First-principles data

| Compound | Symmetry | System | Method | Surface energy per unit area [J/m²] |
|---|---|---|---|---|
| YMg₅Al₉C₁₀ | Cm | (001) surface plane | DFT (r2SCAN) | 1.39 |
| LaCrOS2 | Pnma | (201) surface | DFT (r2SCAN) | 0.98 |